{"formula": "SiO2 on Si(001) under 1.5% biaxial compression", "case": "Si atom (bonded to 2 O at 1.65 Å and 2 Si at 2.31 to 2.37 Å; 0.7 Å into the amorphous SiO2 from the interface) in a stack", "xc": "PBEsol ΔSCF on HSE06 geometries", "remark": "atoms' shifts narrowly missed their lab check; one small model of the interface; the frozen core made Si's shifts 12% too large in test molecules; includes this model's interface dipole", "core-level Si 2p binding-energy shift (relative to the mean line inside the Si) [eV]": 1.71, "initial-state part of the Si 2p shift (relative to the mean line inside the Si) [eV]": 0.98, "final-state (screening) part of the Si 2p shift (relative to the mean line inside the Si) [eV]": 0.73}